Calculated properties

1. cubic perovskite PbSnO₃ [Pm3̄m]: DFT-PBE crystallographic density Dx 8.854 g cm⁻³, avg. NN distance rNN 2.233 Å, cell parameter a 4.124 Å, mean distance d_avg of the 6 nearest atoms from the Sn site 2.062 Å [lab value: PbSnO3 (phase not stated): density 8.1 g/cm³]
2. rock-salt HfN: DFT-PBEsol crystallographic density Dx 13.97 g cm⁻³, cell parameter a 4.507 Å [lab value: density 13.8 g/cm³, a = 4.526 Å (cubic)]
3. V₂Fe₃CoGa₂ [R3m]: DFT-PBEsol crystallographic density Dx 8.601 g cm⁻³, avg. NN distance rNN 2.437 Å, cell parameter a 3.998 Å, unit cell dimension c 19.57 Å, average first-shell bond length around the Fe site 2.522 Å
4. Cs₄ZrGeCl₁₂ [R3̄m]: DFT-PBEsol crystallographic density Dx 3.418 g cm⁻³, avg. NN distance rNN 2.661 Å, cell parameter a 7.283 Å, unit cell dimension c 35.57 Å, mean distance d_avg of the 6 nearest atoms from the Zr site 2.461 Å
5. PbSi2C3 [P63mc]: DFT (r2SCAN) crystallographic density Dx 6.496 g cm⁻³, avg. NN distance rNN 1.925 Å, cell parameter a 3.281 Å, unit cell dimension c 16.42 Å, mean distance d_avg of the 4 nearest atoms from the Pb site 2.189 Å
6. TiPtAl₂ [Pmn2₁]: DFT-PBEsol crystallographic density Dx 8.218 g cm⁻³, avg. NN distance rNN 2.686 Å, cell parameter a 4.350 Å, lattice parameter b 5.038 Å, unit cell dimension c 5.476 Å, mean distance d_avg of the 12 nearest atoms from the Pt site 2.761 Å
7. TiMo₂VS₈ [P6̄m2]: PBE+D3(BJ) crystallographic density Dx 4.373 g cm⁻³, avg. NN distance rNN 2.389 Å, cell parameter a 3.180 Å, unit cell dimension c 23.72 Å, mean distance d_avg of the 6 nearest atoms from the Ti site 2.394 Å
8. Mg3ZnO4 [Pm-3m]: DFT-PBE crystallographic density Dx 4.305 g cm⁻³, avg. NN distance rNN 2.137 Å, cell parameter a 4.273 Å, shortest Zn–X distance (X any atom) 2.137 Å
9. ZrSi5N8 [I-4]: DFT-PBE crystallographic density Dx 3.799 g cm⁻³, avg. NN distance rNN 1.768 Å, cell parameter a 6.717 Å, unit cell dimension c 6.660 Å, mean distance d_avg of the 4 nearest atoms from the Zr site 2.009 Å
10. Ti₂N₂O [Cmc2₁]: DFT-PBE crystallographic density Dx 2.780 g cm⁻³, cell parameter a 10.09 Å, lattice parameter b 6.052 Å, unit cell dimension c 5.466 Å, mean distance d_avg of the 4 nearest atoms from the Ti site 1.895 Å
11. VSeTe [P3̄m1]: rev-vdW-DF2 crystallographic density Dx 6.264 g cm⁻³, avg. NN distance rNN 2.561 Å, cell parameter a 3.450 Å, unit cell dimension c 13.25 Å, mean distance d_avg of the 6 nearest atoms from the V site 2.599 Å
12. MnAgAl₂ [P4/mmm]: DFT-PBE crystallographic density Dx 6.062 g cm⁻³, avg. NN distance rNN 2.636 Å, cell parameter a 2.800 Å, unit cell dimension c 7.576 Å, mean distance d_avg of the 12 nearest atoms from the Ag site 2.872 Å
13. ZrSiGeO₆ [P2]: DFT (LDA) crystallographic density Dx 2.959 g cm⁻³, avg. NN distance rNN 1.689 Å, cell parameter a 5.289 Å, lattice parameter b 6.101 Å, unit cell dimension c 5.622 Å, conventional unit cell angle β 117.0 °
14. ordered Ca₀.₂₅Sr₀.₇₅O₂ [R3̄]: DFT (LDA) crystallographic density Dx 4.177 g cm⁻³, avg. NN distance rNN 1.783 Å, cell parameter a 7.888 Å, unit cell dimension c 9.537 Å, mean distance d_avg of the 6 nearest atoms from the Sr site 2.478 Å
15. PtZnGe₂ [P3̄m1]: DFT (LDA) crystallographic density Dx 9.791 g cm⁻³, avg. NN distance rNN 2.539 Å, cell parameter a 3.963 Å, unit cell dimension c 5.060 Å, mean distance d_avg of the 6 nearest atoms from the Ge site 2.617 Å
16. ZnSnN₂ [P6̄m2]: rev-vdW-DF2 crystallographic density Dx 6.532 g cm⁻³, avg. NN distance rNN 2.034 Å, cell parameter a 3.522 Å, unit cell dimension c 5.019 Å, mean distance d_avg of the 3 nearest atoms from the Sn site 2.034 Å